Simulation summary

formula & space group & method & total magnetic moment per atom [Bohr magnetons per atom] \\
\hline
LiAuCr2O4 & Cm & r²SCAN+U & 0.0 \\